DFT results

Q: What does HISS give for Pd7InSb2As2 (C2/m)?
A: The density of states N(E) averaged over approximately E_F ± 0.4 eV is 0.247 states/eV per atom.

Q: What does GGA-PBEsol give for the neutral hydrogen interstitial (Hᵢ) in FePd₉Sn₂ (#123) (supercell of 24 atoms)?
A: The density of states N(E) averaged over approximately E_F ± 0.4 eV is 0.574 states/eV per atom, the spin polarisation in the vicinity of the Fermi level is -21.50 %, the net spin magnetization integrated over the cell is 9.223 Bohr magnetons and the largest local spin magnetic moment μ_spin is 3.411 Bohr magnetons.

Q: What does GGA-PBEsol give for a neutral Co-on-Al antisite (site 3 of 3) in Co4PtAl5 (P4/mmm) (40-atom cell)?
A: The density of states N(E) averaged over approximately E_F ± 0.4 eV is 0.527 states/eV per atom, the spin polarisation in the vicinity of the Fermi level is -12.27 %, the net spin magnetization integrated over the cell is 3.561 Bohr magnetons and the largest local spin magnetic moment μ_spin is 1.660 Bohr magnetons.

Q: What does HISS give for a neutral zinc vacancy defect (Vac_Zn) (next to 2 Ni and 8 Zn) in HfNiZn₁₁ (#2) (supercell of 26 atoms)?
A: The density of states N(E) averaged over approximately E_F ± 0.4 eV is 0.269 states/eV per atom.

Q: What does GGA-PBEsol give for ordered In₀.₇₅Ga₀.₂₅As₀.₇₅P₀.₂₅ (#123)?
A: The density of states N(E) averaged over approximately E_F ± 0.4 eV is 0.499 states/eV per atom.

Q: What does HSE give for a neutral gold vacancy defect (Vac_Au) (site 2 of 4) in Au₃CuSn₄ (#164) (supercell of 48 atoms)?
A: The density of states N(E) averaged over approximately E_F ± 0.4 eV is 0.314 states/eV per atom.

Q: What does r²SCAN give for a neutral palladium vacancy defect (Vac_Pd) (site 4 of 5) in Sc₃ZrPd₁₂ (#123) (supercell of 32 atoms)?
A: The density of states N(E) averaged over approximately E_F ± 0.4 eV is 0.447 states/eV per atom.

Task: estimate the HSEsol+SOC result for a neutral Zn-on-Ga antisite in IrZnGa4 (I4/mcm) (24-atom cell).
Answer: density of states N(E) averaged over approximately E_F ± 0.4 eV 0.350 states/eV per atom

Q: What does r2SCAN+rVV10 give for the neutral helium interstitial (Heᵢ) in Sc₅Al₃ (#123) (supercell of 32 atoms)?
A: The density of states N(E) averaged over approximately E_F ± 0.4 eV is 0.819 states/eV per atom.

Task: estimate the AM05 result for a neutral lanthanum vacancy defect (Vac_La) in LaNiAl₄Ge₂ (#166) (supercell of 32 atoms).
Answer: density of states N(E) averaged over approximately E_F ± 0.4 eV 0.345 states/eV per atom

Task: estimate the r²SCAN result for a carbon dopant on a boron site (C_B) (3-fold site) in Nb₃B₄ (#12) (1 in every 20 substituted).
Answer: density of states N(E) averaged over approximately E_F ± 0.4 eV 0.302 states/eV per atom

Q: What does mBEEF give for an arsenic dopant on an antimony site (As_Sb) in ZrPd₂Sb (#194) (1 in every 8 substituted)?
A: The density of states N(E) averaged over approximately E_F ± 0.4 eV is 0.528 states/eV per atom.